First-principles data

[r2SCAN+D3(BJ)-ATM] triclinic Ag2InGaBr4I4 in P1, triclinic (remark: doubtful: it includes the strain energy of another functional's geometry): energy relative to the composition-weighted average of AgGaBr2I2 and AgInBr2I2 in their P1 forms = 0.868 meV/atom